Computed values

PBEsol run on In4NAs2Sb in P-4m2 finished: volume = 26 Å3/atom
PBEsol run on Ag3TlGa2S6 in I-4 finished: volume = 22 Å3/atom
r²SCAN run on LuPt5 in P6/mmm finished: volume = 18 Å3/atom
r²SCAN run on Ga3Al2P4As in R3m finished: volume = 21 Å3/atom